Computed values

crystal	case	theory	remark	result
amorphous mixed oxide of indium, gallium and zinc in the atomic proportions 5:1:6	O atom (neighbours In at 2.09 Å (which has 6 O), In at 2.14 Å (4 O), In at 2.19 Å (6 O), In at 2.38 Å (6 O); 3.1 Å from the defect) at an O vacancy (charge +1; the missing O was bonded to 4 In; nearest metals In at 1.7 Å, In at 2.2 Å, In at 2.3 Å, In at 2.4 Å and Zn at 3.7 Å)	HSE06 on r²SCAN geometries	not checked against measurements; a learned potential made the glass; it may ionize in a larger cell; this form is never the stable one in HSE06	¹⁷O a_iso -54.6 MHz; smallest-magnitude principal value of the ¹⁷O hyperfine tensor -47.3 MHz; intermediate-magnitude ¹⁷O A-tensor principal component -47.7 MHz; largest-magnitude ¹⁷O A-tensor principal component -68.7 MHz
CH3C(O)CC(CH3)O* dissociation to CH3C(O)CC(CH2)O* + H* at the (110) surface of molybdenum	-	rev-vdW-DF2	not checked against measurements	surface reaction energy ΔE, each adsorbate in its own cell -0.19 eV
clean (110)-oriented RuAl surface	surface Ru atom (bonded to 6 Al and 4 Ru, and to Cl of the adsorbate; level with the adsorbate-free surface's top heavy atom; one of 3 alike) beside reacted WOCl4 (split into Cl3OW (on Al and Ru) and Cl (on Al and Ru)), adsorbate coverage of 1.00 per nm²	PBEsol ΔSCF on r²SCAN+rVV10 geometries	its lab check passed, but had no case like this; its calibration, in a metal, may not carry over; other products may be lower	binding energy Eb of the ruthenium 3d5/2 level with respect to the Fermi energy after calibration to one experimental line 278.64 eV
a regular O atom near the interface of amorphous HfO2 on amorphous In2O3	6.5 Å into the amorphous In2O3 from interface 1, total charge +1, reaction: O-H → H on another O, sought towards the channel's middle	r²SCAN + transition-state theory with a kT/h prefactor	one path at one site in one model; may include a change elsewhere in the stack; the products have a lower arrangement; not checked against measurements	log10 of the backward rate constant in s⁻¹, including ZPE correction, at 125 °C 10.8; log10 of the backward rate constant in s⁻¹, including ZPE correction, at 400 °C 11.9
additional aluminum atom in the amorphous Ta50N32O18 matrix	initially placed in the largest voids and relaxed, averaged over sites	PBEsol on r²SCAN geometries	the same calculation in r2SCAN missed its lab check; a learned potential made the glass; the glass settled further at some sites; single hops understate the barrier to diffusion	minimum migration energy for one hop 0.92 eV; E_sol at the saddle point of the easiest hop, referenced to bulk Al 0.69 eV
InP	Sb at the In position (SbIn), charge state +1, 1 unpaired electron, free-carrier scattering neglected, defect concentration 1 × 10²⁰ cm⁻³	HSE06 (partly with r²SCAN force constants) + T-matrix and Boltzmann transport	the same calculation in r2SCAN missed its lab check on dopants that give free carriers; the defect's scattering is probably a little low; leaves out scattering by the defect's spin or reorientation; from a small supercell, whose images affect the defect strongly	mean defect scattering rate of 0.5 THz phonons 0.38 ns⁻¹; mean defect scattering rate of 1 THz phonons 13 ns⁻¹; mean defect scattering rate of 1.5 THz phonons 130 ns⁻¹; mean defect scattering rate of 2 THz phonons 49 ns⁻¹; mean defect scattering rate of 3 THz phonons 18 ns⁻¹
Rh(C2H5)Cl2_ads on rhodium (111)	-	rev-vdW-DF2	-	nearest-neighbor distance from adsorbate Rh to surface Rh 2.52 Å; minimum bond length from adsorbed-species chlorine to surface rhodium 2.37 Å; longest Rh-C bond length in the adsorbate 2.38 Å; d_C–C of the adsorbed species 1.50 Å; intra-adsorbate Rh–H bond length 1.94 Å; intra-adsorbate C–H bond length 1.16 Å
titanium-doped Hf0.5Zr0.5O2, antipolar orthorhombic phase (Pbca), dopant concentration 6.25% of cation sites	coherent with the (111) plane of the polar phase at 0% biaxial strain, in its own most stable orientation, one SQS supercell (Hf15Zr15Ti2O64)	r²SCAN	not checked against measurements	energy above the polar Pca2_1 film -7.2 meV per formula unit